DFT results

Calculations on SiH3(NEt2) adsorbed on Ru(0001), with a quarter layer of O in hcp hollows (2×2) (molecularly adsorbed at 0.99 per nm²) with r2SCAN+rVV10 (remark: at best metastable, as a reacted form is lower in r2SCAN+rVV10) yield a surface distortion energy of 0.04 eV, an E_def(adsorbate) of 0.36 eV, an interaction energy of the deformed adsorbate and surface of -1.90 eV and a non-local van der Waals contribution to the adsorption energy of -0.58 eV.